r2SCAN+rVV10 gives CoAgCu (space group P2/m, monoclinic) an electronic density of states near the Fermi level (within about 0.4 eV) of 0.537 states/eV per atom, a near-EF spin polarization of -49.11 % and a largest on-site spin moment of 2.060 μ_B. r2SCAN meta-GGA predicts that P substituting for N (site 2 of 2) in gamma-Nb4N3 (space group I4/mmm) (1 in 15) has an electronic density of states near the Fermi level (within about 0.4 eV) of 0.414 states/eV per atom.